{"compound": "wurtzite AlN", "space_group": "P63mc", "system": "B on Al's site next to Li on Al's site, charge -2", "method": "DFT (r2SCAN)", "remark": "such values missed their lab check", "initial-state N 1s core-level binding energy shift relative to the pristine crystal for an atom 3.4 Å from the defect center [eV]": -1.99}
{"compound": "GaN", "system": "B–In defect pair (B(Ga)–In(Ga)), q = 0", "method": "DFT (r2SCAN)", "remark": "such values missed their lab check", "initial-state N 1s core-level binding-energy shift relative to the perfect crystal (single atom 3.6 Å from the defect center, lower value of the 2 inequivalent sites at that distance) [eV]": -0.14, "N 1s BE shift vs. defect-free bulk in the initial-state approximation (single atom 3.6 Å from the defect centre, higher-valued of 2 environments at this distance) [eV]": 0.14, "initial-state N 1s core-level binding energy shift relative to the pristine crystal for an atom 4.0 Å from the defect center [eV]": 0.12}
{"compound": "cubic BN", "system": "Si–Si defect pair (Si(B)–Si(B)), q = 0", "method": "DFT (r2SCAN)", "remark": "such values missed their lab check", "initial-state N 1s core-level binding energy shift relative to the pristine crystal for an atom 1.4 Å from the defect center [eV]": -0.72, "initial-state EB(defective) − EB(pristine) for N 1s, averaged over 4 atoms 2.2 Å from the defect center [eV]": -0.17, "initial-state EB(defective) − EB(pristine) for N 1s, averaged over 2 atoms 2.7 Å from the defect center [eV]": 0.20, "initial-state EB(defective) − EB(pristine) for N 1s, averaged over 2 atoms 2.8 Å from the defect center [eV]": -0.08}